Computed values

According to optB86b-vdW, a bilayer of MoSSe (S-Mo-Se from the bottom) sliding from AbA BaB to AbA CbC stacking (sites lettered from the bottom, anions in capitals) (remark: not checked against measurements; sensitive to the choice of valence shells) has a binding energy between AbA BaB-stacked layers of 25.34 meV/Å², a sliding barrier E$_b$ from the AbA BaB state of 23.85 meV per unit cell, an interlayer sliding barrier per unit area starting from the AbA BaB configuration of 2.647 meV/Å², a sliding barrier ΔE from the AbA CbC state of 5.25 meV per unit cell and a maximum lateral restoring force per unit area for interlayer sliding out of AbA BaB stacking of 582 MPa.
According to ωB97X-D3(BJ), the transition state of the gas-phase ligand exchange Ru(C2H5)Cp(CO)2 + Si2H6 → RuHCp(CO)2 + CH3CH2SiH2SiH3 (on the singlet surface) has a r(Ru–C) for the bond being broken of 2.31 angstrom, a breaking-bond Ru-C MBO of 0.41, a r(Si–H) for the bond being broken of 2.05 angstrom, a breaking-bond Si-H MBO of 0.18, an interatomic distance R(Ru-H) of the incipient bond of 1.56 angstrom and a Mayer's bond order for the nascent ruthenium-hydrogen bond of 0.74.
According to PBEsol ΔSCF on HSE06 geometries, an O atom (bonded to 2 Si at 1.61 to 1.65 Å with an angle of 140°; 3.2 Å from the defect's centre; 0.5 Å into the amorphous Si4O5N2 from the interface) at interstitial H (charge -1; 0.7 Å into the Si from the interface) in a stack of Si4O5N2 on Si(001) (remark: atoms' shifts narrowly missed their lab check; one small model of the interface) has an O 1s chemical shift from the average binding energy in the bulk-like region of the amorphous Si$_4$O$_5$N$_2$ in the absence of the defect of -1.09 eV, an O 1s ΔBE (initial-state part, ref. mean BE inside a-Si$_4$O$_5$N$_2$ without the defect) of -0.28 eV and a core-hole relaxation contribution to the O 1s chemical shift vs. the defect-free a-Si$_4$O$_5$N$_2$ interior average of -0.81 eV.
According to scalar-relativistic PBE0, the Sr–Zr pair (neutral atoms, isolated) (collision: head-on, energy: CM frame, electronic state: lowest found) (remark: not checked against measurements) has a distance of closest approach at 1000 eV of 0.643 angstrom and a distance of closest approach at 3000 eV of 0.4617 angstrom.
At the r2SCAN-D4//ωB97X-D3(BJ) level, the gas-phase dissociative ionization e⁻ + Pd(acac) → Pd⁺ + acac + 2 e⁻ (acac: acetylacetonato) (remark: not checked against measurements) shows a reaction threshold energy from thermochemistry at 0 K of 11.35 eV.
At the transition-state theory on PBE0-D3(BJ) level, the gas-phase reaction SiH3(OSiMe3) → SiH2 + SiMe3(OH) (remark: not checked against measurements; the saddle lies below the separated products) shows a log10[k∞(200 °C)/s⁻¹] of -22.2, a log10[k∞(300 °C)/s⁻¹] of -15.9 and a log10[k∞(400 °C)/s⁻¹] of -11.5.
According to HSE, the O$_2$ interstitial in amorphous In-Ga oxide with a cation ratio of In:Ga = 3:1 (site bordering a void, geometry at charge 0: spin-triplet O$_2$, both O atoms without metal bonds) (remark: a learned potential made the glass; not checked against measurements, and a related check on crystals missed; one site in one model) has a correlation energy U including structural relaxation of -0.27 eV.
At the scalar-relativistic r2SCAN level, the Be–Ca pair (neutral atoms, isolated) (lowest-energy electronic solution found, vs. two non-interacting atoms) (remark: not checked against measurements) shows an interatomic potential at 0.3 Å of 853.4 eV, an interatomic potential at 0.35 Å of 593.6 eV, an interatomic potential at 0.4 Å of 426.7 eV, an interatomic potential at 0.45 Å of 316.9 eV, an interatomic potential at 0.5 Å of 243.0 eV and an interatomic potential at 0.6 Å of 153.6 eV.
According to PBEsol + non-self-consistent spin-orbit coupling on rescaled r2SCAN geometries, an unsupported 4.03-nm-thick nanosheet with (111) faces, made of Ag (Fm$\bar{3}$m) (17 ML, T = 300 K, I ∥ [10$\bar{1}$]) (remark: not checked against measurements) has a ballistic conductance per unit width of 46.8 G₀/nm, a ballistic conductance normalised to cross-sectional area of 0.911 ×10¹⁵ S/m², a ballistic G/A as a fraction of the bulk value of 0.985 and a bulk-normalized conductivity (CRTA, same τ as bulk) of 0.934.
According to HSE06 on r2SCAN geometries, slip by 1/2[1-10] on (111) in BeTe (F-43m) (in the shuffle set) (remark: not checked against measurements) has an unstable stacking energy, atoms relaxed only perpendicular to the fault plane of 1219 mJ/m².
According to HSE06 on r2SCAN geometries, an O atom (bonded to 1 In, 1 Ga and 2 Zn; 2.94 Å from the defect) at an O vacancy holding one H (charge -1; as H on metal; the missing O was bonded to 1 Ga and 2 Zn; nearest metals Zn at 1.6 Å, Ga at 1.7 Å, Zn at 2.1 Å, Zn at 2.8 Å and Zn at 3.7 Å) in a-InGaZnO$_4$ (low density, 5.24 g/cc) (remark: such values missed their lab check; a learned potential made the glass; it may ionize in a larger cell; metals trap two of the electrons, and in HSE06 such forms are almost never as stable as charge +1; the sign means little, as η is near 1) has a nuclear quadrupole coupling constant C_Q of ¹⁷O of 3.49 MHz.
According to HSE06 on r2SCAN+rVV10 geometries, a bilayer of WSSe (Se-W-S from the bottom) on MoSSe (Se-Mo-S from the bottom) in AbA BaB stacking (site order bottom to top, uppercase = anion, coherently strained layers) (remark: not checked against measurements) has an E$_{VBM}$(Γ) − E$_{vac}$ (top side) of -6.144 eV, a proportion of the valence-band-edge state localised in layer 1 from the bottom of 13 %, a proportion of the valence-band-edge state localised in layer 2 from the bottom of 87 %, a K-point conduction-band minimum (CBM) measured from the upper-surface vacuum level of -5.079 eV, a layer-projected weight of the conduction band minimum (CBM) on layer 1 from the bottom of 100 % and a layer-projected weight of the conduction band minimum (CBM) on layer 2 from the bottom of 0.00 %.